amorphous Al2O3 with 7.2 F atoms/nm², surface F atom (bonded to Al, and to Al of the adsorbate; 0.4 Å above the adsorbate-free surface's top heavy atom) beside intact adsorbed AlCl3, surface coverage 0.90 nm⁻² by PBEsol ΔSCF on r²SCAN+rVV10 geometries (remark: its lab check passed, but had no case like this; one small patch, and a learned potential made the glass; the surface is metastable, as it has a lower form; a bond of the surface opens) => F 1s XPS binding energy referred to the vacuum level of the surface before adsorption and calibrated to a single measured peak 693.67 eV
monoclinic HfO2(-111) hydroxylated to 2.3 bridged and 2.3 terminal OH groups/nm², F atom (bonded to Mo, and to Hf of the surface; one of 3 alike) of intact adsorbed MoF6, surface coverage 0.76 nm⁻² by PBEsol ΔSCF on r²SCAN+rVV10 geometries (remark: its lab check passed, but had no case like this; partly dissociated, with a bond stretched by over 18%) => F 1s XPS binding energy referred to the vacuum level of the surface before adsorption and calibrated to a single measured peak 689.99 eV
amorphous SiO2 with 4.1 OH per nm², F atom (bonded to Hf; one of 4 alike) of intact adsorbed HfF4, coverage 0.69 per nm² by PBEsol ΔSCF on r²SCAN+rVV10 geometries (remark: its lab check passed, but had no case like this; one small patch, and a learned potential made the glass; the surface is metastable, as it has a lower form) => F 1s XPS binding energy referred to the vacuum level of the surface before adsorption and calibrated to a single measured peak 690.56 eV